Calculated properties

r2SCAN+rVV10 shifted to the HSE06 gap gives orthorhombic YMnInS₃ (No. 62) a n_a(589 nm) of 2.90, a n_b(589 nm) of 2.90 and a n (E ∥ c, λ = 589 nm) of 2.88. r2SCAN shifted to the HSE06 gap predicts that Ra2AgF6 (Cmce) has a n_a(589 nm) of 1.71, a n_b(589 nm) of 1.80 and a n (E ∥ c, λ = 589 nm) of 1.86.